When NiIr<sub>4</sub> intermetallic [I4/m, #87] is calculated with r²SCAN, the ρλ product along the least favorable axis is 6.97 ×10⁻¹⁶ Ω m² and the current spin polarisation P is -36 %.

When RhPt<sub>3</sub>Sn<sub>2</sub> intermetallic [Pmc2<sub>1</sub>, #26] is calculated with r²SCAN, the Rh 4d contribution to N(E<sub>F</sub>) in states per eV per Rh atom is 0.56, the Pt 5d contribution to N(E<sub>F</sub>) in states per eV per Pt atom is 0.23, the Sn 5s contribution to N(E<sub>F</sub>) in states per eV per Sn atom is 0.049 and the Sn 5p contribution to N(E<sub>F</sub>) in states per eV per Sn atom is 0.20.

We ran r²SCAN on the platinum rhodium oxide PtRhO<sub>2</sub> [R-3m, #166] and found that its lightness (L*) is 70, its a* value is 0.00, its CIELAB b* (+ yellow, − blue) is 4 and its metric chroma C*<sub>ab</sub> is 4.

We ran r²SCAN on Mg2Ru5AlB2 [P4/mbm] and found that its magnitude of e²qQ/h at the Al site is 0.869 MHz, its highest Al NQR frequency is 0.261 MHz, its EFG V<sub>zz</sub> (B) is 0.29 ×10²¹ V/m², its (V<sub>xx</sub> − V<sub>yy</sub>)/V<sub>zz</sub> at the B site is 0.79, its magnitude of e²qQ/h at the B site is 0.288 MHz and its highest B NQR frequency is 0.158 MHz.

When CaGaO<sub>5</sub>Te [C2/c, #15] is calculated with r²SCAN, the small-sphere absorption in water over the 400–700 nm range is 0.28 μm²/μm³ and the small-sphere absorption in water over the 700–1350 nm range is 11 μm²/μm³.

We ran r²SCAN on the chromium manganese aluminum boride CrMnAlB<sub>2</sub> [Amm2, #38] and found that its number of electrons in occupied 2p states per B atom is 2.6 and its centre of gravity of the occupied B 2p states with respect to the Fermi energy is -5.65 eV.

We ran r²SCAN+rVV10 shifted to the HSE06 gap on ordered Rb0.5K1.5S [Pmc21] and found that its direct absorption edge (α = 1 μm⁻¹) is 3.54 eV, its calculated blueshift of the absorption onset from the bandgap is 0.13 eV, its direct absorption edge (α = 10 μm⁻¹) is 4.34 eV, its absorption coefficient at 589 nm from direct transitions is 0.00 per μm and its maximum theoretical PV efficiency for a 0.5-micrometer-thick absorber (direct absorption only) is 1.1 %.

We ran r²SCAN on the gadolinium bismuth oxide GdBiO<sub>3</sub> [R-3, #148] and found that its normalized volume derivative of the magnetic moment, (V/M)(dM/dV) is 0.01 and its bulk modulus (K) is 65.7 GPa.